Calculations on the short-circuited Ru(0001)/Pca2_1-HfO2(111)/Ru(0001) heterostructure (6 cation planes thick, hcp Ru strained to fit the film, abrupt single-domain model, polarization counted from cubic fluorite, with 1/2 N added for each outermost cation at its top interface, polarized away from the top interface) with LDA on r²SCAN+rVV10 geometries (remark: not checked against measurements) yield an electric field in the film perpendicular to the interfaces (positive in the polarisation direction) of -1.1 MV/cm.
With rev-vdW-DF2, we obtain for the band of the bend of OH bonded to Ga (one mode per cell) at the reacting site after the step Ga-O-H* + HfCl4 → Ga-O-HfCl3* + HCl (earlier: GaMe3 binds at O-H and loses Me as CH4, then H2O replaces the grafted group's Me with OH, releasing CH4 (twice)) on α-cristobalite SiO2(101) with 4.9 single silanols per nm² (1.6 nm² cell) (remark: not checked against measurements; the product may have lower forms) an IR intensity per cell with the field normal to the surface of 0.4 km/mol.
With r2SCAN meta-GGA, we obtain for an In atom (bonded to 5 O; 3.81 Å from the defect) at an O vacancy with one H 4.3 Å away (charge +1; as H on metal; the missing O was bonded to 3 Ga and 1 Zn; the metals nearest to the vacant site are Ga at 2.1 Å, Zn at 2.2 Å, Ga at 2.4 Å, Ga at 2.5 Å and Ga at 3.1 Å) in low-density a-InGaZnO4 (ρ = 5.53 g/cm³) (remark: such values missed their lab check, which had only other elements; a learned potential made the glass; the structure isn't a minimum in HSE06) a ¹¹⁵In quadrupolar coupling constant C_Q of 115 MHz and a η (EFG) of 0.80.
Calculations on Be-Ti co-doped wurtzite AlN with 4.17% Be and 4.17% Ti on the cation sites (no applied stress, one SQS realization with cell contents Al44Be2Ti2N48) with DFT (PBEsol) (remark: not checked against measurements) yield a unit-cell parameter a of 3.113 Å and a c-axis lattice constant of 4.962 Å.
With r²SCAN+rVV10//rev-vdW-DF2, we obtain for SiH2I2 adsorbed on a PtSi(011) slab (axes b < a < c), Si-terminated and precovered with 15.8 Si per nm² (surface cell area 1.58 nm²) (remark: the same calculation in rev-vdW-DF2 missed its lab check on clean surfaces; the search may have missed a lower arrangement of the layer) a surface binding energy of the adsorbate, E_b (negative if bound) of -0.62 eV.
Calculations on Sn on Hf's site next to Y on Hf's site in monoclinic HfO2 [P21/c] (charge 0, spin 1/2, about C1 symmetry, nucleus: O with 3 Hf at 2.04 to 2.13 Å, 2.77 Å from the atom with the most spin) with r²SCAN on HSE06 geometries yield a ¹⁷O quadrupole coupling constant of 0.62 MHz and a Voronoi spin population of the atom of 0.029 electrons.
Calculations on H atom transfer from adsorbed CH2CHCHCH to the Al-terminated Ni2Al3(10-11) surface, leaving CHCHCHCH* with harmonic transition-state theory on optB88-vdW//rev-vdW-DF2 (remark: the same calculation in rev-vdW-DF2 missed its lab check on barriers) yield a lg(k_fwd/s⁻¹) at 200 °C of 0.7, a lg(k_fwd/s⁻¹) at 300 °C of 3.0, a lg(k_fwd/s⁻¹) at 400 °C of 4.6 and a log10 of the reverse rate constant in s⁻¹ at 300 °C, per site at unit coverages of 3.8.
Calculations on a germanium dangling bond with three silicon neighbors near the interface between SiO2 and relaxed Si0.75Ge0.25(001) (0.5 Å into the Si0.75Ge0.25 from interface 2, total charge 0, reaction: Ge• + H2O → Ge-OH + H) with HSE06 + transition-state theory with a kT/h prefactor (remark: one path at one site in one model; the released atom ends up bonded, not free; the products have a lower arrangement; not checked against measurements) yield a log10 of the ZPE-corrected reverse rate constant in s⁻¹ at 125 °C of 6.9 and a log10 of the ZPE-corrected reverse rate constant in s⁻¹ at 400 °C of 9.6.
Calculations on interstitial boron diffusion in CoSi [P2_13] with PBEsol on rescaled r²SCAN geometries (remark: not checked against measurements) yield a migration barrier for 3D diffusion without ZPE correction of 1.59 eV and an E_m for 3D diffusion (incl. r2SCAN ZPE) of 1.55 eV.
With rev-vdW-DF2, we obtain for CH3CHO(ads) → CH3CO(ads) + H(ads) on Al/Cu-terminated η2-CuAl(001) in the b < c < a axis setting a C-H bond length in the transition state (breaking bond) of 1.83 Å, an imaginary frequency of the transition state (magnitude, rigid slab) of 521 cm^-1, a net adsorbate charge at the transition state from Bader analysis of -1.61 e and a ΔE_ZPE‡ for the forward reaction of -0.16 eV.
With PBEsol on HSE06 geometries, we obtain for a carbon–lanthanum defect pair (C_O–La_Zr) in monoclinic ZrO2 (charge 0, spin 1/2, on the O site with 4 Zr at a mean 2.21 Å, about C1 symmetry, nucleus: O with 1 C at 1.39 Å and 3 Zr at 2.23 to 2.45 Å, 1.39 Å from the atom with the most spin) an isotropic ¹⁷O hyperfine constant A_iso of -9.66 MHz, an anisotropic ¹⁷O hyperfine coupling constant b (A∥ = a + 2b) of -32.5 MHz, a ¹⁷O quadrupole coupling constant of -6.17 MHz and a Voronoi spin population of the atom of 0.194 electrons.
Calculations on Cd migration by the interstitial mechanism in NiSi2 [Fm-3m] with r2SCAN meta-GGA yield a net atomic charge of Cd from Bader analysis, lowest-energy state of 0.28 e, a Cd magnetic moment in the lowest-energy configuration of 0 μB, a relaxation volume Ω_rel of the lowest-energy state of 24.9 Å³, a d_min(Cd-Ni) in the lowest-energy configuration of 2.53 Å and a d_min(Cd-Si) in the lowest-energy configuration of 2.63 Å.
Calculations on a Ga atom (bonded to 5 O; to 4 O without the defect; 3.50 Å from the defect) at interstitial H (charge -1; as H on metal; nearest metals Ga at 1.5 Å, In at 2.2 Å, Ga at 2.7 Å, Ga at 3.1 Å and Ga at 3.2 Å) in amorphous In-Ga oxide (In:Ga = 1:5) with LAK on r²SCAN geometries (remark: such values missed their lab check; a learned potential made the glass; usually not the lowest form at this charge) yield a quadrupole interaction constant C_Q of the ⁷¹Ga nucleus of 18.2 MHz.
Calculations on the reaction PHC(CH3)3* → PH* + H* + CH2C(CH3)2(g) (β-hydride elimination; the group's β H atom goes to a surface Sb atom that is three or more bonds from its site) at two bonded surface atoms (Ga-PHC(CH3)3 and Sb-H) on otherwise uncovered (110) surface of GaSb (1.58 nm² surface cell) with rev-vdW-DF2//r²SCAN+rVV10 (remark: not checked against measurements) yield an energy change of reaction, final state = separated products of 2.72 eV, a reaction energy, final state = products on the surface before desorption of 2.45 eV and a desorption energy of the gaseous product of 0.28 eV.
Calculations on the reaction cyclo[C(CH3)CH(Si)CHCHCH]* → (MeCp)* + Si* on Sc/Si-terminated ScSi(010) (axes c < a < b) with RPBE//rev-vdW-DF2 (remark: not checked against measurements) yield a ΔE_rxn (species adsorbed separately) of -1.56 eV.
With DD-r²SCAN, we obtain for a gallium–niobium defect pair (Ga_Sn–Nb_Sn) in rutile SnO2 [P4_2/mnm] (lowest-energy configuration for each charge state) (remark: not checked against measurements) a relaxation volume in charge state 0 of -6.2 Å³, a rate of change of formation energy with (001) in-plane biaxial tensile strain at charge 0 of 74 meV/% and a formation energy change per unit tensile strain under [100] uniaxial stress, defect charge 0 of 15 meV/%.